{"formula": "hexagonal LaPtBi", "sg": "P6_3mc, #186", "case": "(11-20) surface plane, 4.7 Å thick film", "xc": "HSE06", "remark": "doubtful: it includes the strain energy of another functional's geometry", "γ_surf [J m⁻²]": 0.77}
{"formula": "monoclinic NaAgF2", "sg": "C2/m, #12", "case": "(1 0 0) surface plane, 8.2 Å thick film", "xc": "HSE06", "ionization potential (IP) [eV]": 6.79}
{"formula": "tetragonal CaCo2BP", "sg": "I4mm, #107", "case": "(1 0 0) surface plane, 5.4 Å thick film", "xc": "PBEsol", "mean NN distance [Å]": 2.174, "slab thickness between the outermost nuclei [Å]": 4.246, "minimum nearest-neighbour distance [Å]": 1.899}
{"formula": "rhombohedral NaZr2AsTe2", "sg": "R-3m, #166", "case": "neutral v_As center, 24-atom supercell, referenced to the pure elements", "xc": "SevenNet-0 (machine-learned potential)", "formation enthalpy [eV]": 3.43}
{"formula": "cubic V6MoAl", "sg": "Pm-3, #200", "case": "neutral Va_Al center, 32 atoms per supercell", "xc": "r2SCAN", "avg. 1NN radial relaxation around the defect (+ outward, − inward) [Å]": -0.006, "largest displacement of a host atom [Å]": 0.020}
{"formula": "orthorhombic ordered Mg0.5Cd0.5Se0.25Te0.75", "sg": "Amm2, #38", "xc": "HSE06", "hole effective mass mh* harmonically averaged over directions [m0]": 0.356, "energy of mixing ΔE_mix (reference states: Cd4SeTe3 and Mg4SeTe3, both in space group Amm2) [meV per atom]": 2.132}
{"formula": "tetragonal Cs3Au2Br", "sg": "P4/mmm, #123", "xc": "r2SCAN", "remark": "doubtful", "average electron effective mass [m0]": 0.42}
{"formula": "trigonal Y3PdZn3Si2", "sg": "P31m, #157", "case": "neutral v_Si center, 27-atom supercell, referenced to the pure elements", "xc": "HSE06", "remark": "doubtful: it includes the strain energy of another functional's geometry", "formation enthalpy [eV]": 2.31}
{"formula": "monoclinic MgFeF4", "sg": "C2/c, #15", "case": "(0 0 1) surface plane, 3.6 Å thick film", "xc": "PBEsol", "γ_surf [J m⁻²]": 0.46}
{"formula": "triclinic Sn5Ge3Si4", "sg": "P1, #1", "case": "neutral v_Ge center (next to 1 Ge, 2 Si and 1 Sn), 24-atom supercell, referenced to the pure elements", "xc": "HSE06", "remark": "doubtful: it includes the strain energy of another functional's geometry", "formation enthalpy [eV]": 1.90}
{"formula": "Pd3AuBi6Sb2", "sg": "R-3", "xc": "r2SCAN", "unit-cell edge length a [Å]": 9.448, "c-axis lattice parameter [Å]": 12.01}
{"formula": "monoclinic ordered Mg0.2Cd0.8Se0.4Te0.6", "sg": "Cm, #8", "case": "(0 1 0) surface plane, 8.9 Å thick film", "xc": "HSE06", "conduction band minimum below the vacuum level [eV]": 3.70}